Fe5Pt in R-3m, rhombohedral, (11-20) surface plane, 7.7 Å film
functional: EAM (force field)
remark: not the ground state
surface formation energy: -0.07 J/m2

Y2CI2 in R-3m, rhombohedral, silicon incorporated on the carbon sublattice, 1 in 7
functional: r²SCAN+D3(BJ)
lattice constant a: 3.906 Å
c-axis length: 31.46 Å
⟨dNN⟩ (dopant site, 6-fold coordination): 2.791 Å
per-atom volume change ΔV/V0: 2.782 %

ordered Mo1.5W1.5Si in R32, rhombohedral
functional: r²SCAN-L
cell volume per atom: 14.9 Å^3/atom

In2Ti2O7 in C2/m, monoclinic, (110) surface plane, 10.4 Å film
functional: HSE06
E_vac − E_CBM: 3.60 eV

Sc2AsTe in R-3m, rhombohedral
functional: MS-B86bl
remark: doubtful: it includes the strain energy of another functional's geometry
E_f: -1.35 eV atom⁻¹

tetragonal CsAgCl2, (100) surface plane, 7.4 Å film
functional: LDA
E_vac − E_CBM: 2.84 eV

Ba4PtP in C2/c, (001) surface, 9.5 Å film
functional: r²SCAN+SOC
remark: doubtful: it includes the strain energy of another functional's geometry
surface formation energy: 0.30 J/m2

GaAl2BAs4 in Pmm2, orthorhombic, neutral arsenic-on-aluminum antisite defect, 64-atom cell
functional: r2SCAN
net μ_spin per cell: 0.000 μ_B
maximum site-projected spin moment: 0.000 μ_B

Pd2InGa in P63/mmc, Cd substituting for In, 1 in 8
functional: PBEsol
remark: doubtful
substitutional energy: 0.48 eV

NiRu2Cu2Al5 in Cm, monoclinic
functional: HSE06
cell volume per atom: 14.1 Å^3/atom

Ti2GaC MAX phase in P63/mmc, Fe substituting for Ga, 1 in 8
functional: PBEsol
lattice constant a: 3.032 Å
c-axis length: 13.28 Å
⟨dNN⟩ (dopant site, 12-fold coordination): 2.900 Å
per-atom volume change ΔV/V0: -0.900 %

L10 CoPt in P4/mmm, In substituting for Pt, 25% In
functional: r2SCAN
density of states within about 0.4 eV of the Fermi energy: 0.655 states/eV per atom
electron spin polarization in an energy window around EF: -58.61 %
net μ_spin per cell: 8.625 μ_B
maximum site-projected spin moment: 2.078 μ_B

MgScCu2 in P63/mmc, (10-10) surface, 7.6 Å film
functional: r2SCAN
mean NN distance: 2.510 Å
height difference between the highest and lowest nuclei in the film: 5.820 Å
shortest nearest-neighbor distance: 2.333 Å

Pt12GaSn3 in P4/mmm, neutral Sn vacancy (site 1 of 2), 32-atom cell
functional: r2SCAN
avg. 1NN radial relaxation around the defect (+ outward, − inward): -0.056 Å
largest displacement of a host atom: 0.138 Å

Mg3BeC4N8 in I222, orthorhombic
functional: r2SCAN
electron band mass: 0.63 mₑ

NbPd8 in I4/mmm, tetragonal, (100) surface plane, 4.1 Å film
functional: r²SCAN+D3(BJ)-ATM
density of states within about 0.2 eV of the Fermi energy: 1.208 states/eV per atom